Task: estimate the r2SCAN+rVV10 result for Ba2Pt4SnBi3 (P-4m2).
Answer: width of the hyperbolic region 0.00 eV and average interband ε₂ between 800 and 2500 nm 27

Task: estimate the r2SCAN + spin-orbit coupling result for Sn2BiYO7 (#74).
Answer: valence-band spin splitting 0.00 meV, valence-band spin-splitting coefficient α 0.00 eV Å, spin splitting of the conduction band 0.00 meV and spin-splitting coefficient α for conduction electrons 0.00 eV Å

Q: What does r²SCAN give for Ca2Cu5Zn4 (Fmmm)?
A: The Cu 3d electron count per atom (filled states) is 9.8, the E_F-referenced center of mass of the occupied Cu 3d partial DOS is -3.10 eV, the Zn 3d electron count per atom (filled states) is 10 and the E_F-referenced center of mass of the occupied Zn 3d partial DOS is -7.48 eV.

Q: What does r²SCAN give for polydymite (Ni3S4)?
A: The volume-normalized absorption cross section of a small nanosphere in water (400–700 nm) is 21 μm²/μm³ and the volume-normalized absorption cross section of a small nanosphere in water (700–1350 nm) is 4.9 μm²/μm³.

Task: estimate the r²SCAN result for BaCu6Sn2 (P4/mmm).
Answer: calculated band gap in the presence of spin-orbit coupling 0.00 eV

Task: estimate the r2SCAN + spin-orbit coupling result for CaCu3Ga2Ru2O12 (C2/m).
Answer: orbital moment of Ru with magnetisation in the [1 0 −0.04] direction -0.004 μB and orbital moment of Ru with magnetisation in the [0.51 0 1] direction -0.008 μB

Q: What does r²SCAN give for GaZnAgMg2 (#11)?
A: The wavelength of the reflectance dip is 660 nm and the reflectance at the dip is 71 %.

In experiments on SiO2 (phase not stated), the band gap is 9.0 eV (indirect).
Q: What does GW (G₀W₀@r2SCAN) give for SiO2 (Fd-3m)?
A: The calculated energy band gap is 9.31 eV.

Q: What does r2SCAN+rVV10 give for C25H31O2Rh (P1)?
A: The rate of change of the band gap with pressure is -36.0 meV/GPa, the calculated ∂E_g/∂(ln V) is 0.45 eV, the calculated dE_g^dir/d ln V is 0.45 eV and the hydrostatic bulk modulus is 12.4 GPa.

Q: What does r²SCAN give for InRuTi2 (#123)?
A: The heat of formation is -0.44 eV per atom.

Q: What does r²SCAN give for AlRhZr4 (#97) (remark: metallic, and in good metals electrons carry most of the heat)?
A: The ratio of bulk to shear moduli (K/G) is 4.03, the longitudinal sound velocity v_L is 4.87 km/s, the shear sound velocity is 2.10 km/s, the mean sound speed is 2.38 km/s, the θ_Debye is 260 K and the minimum lattice thermal conductivity κ_min is 0.68 W/(m·K).

Q: What does HSE06 give for manganolangbeinite (K2Mn2S3O12)?
A: The calculated minimum direct band gap is 6.01 eV.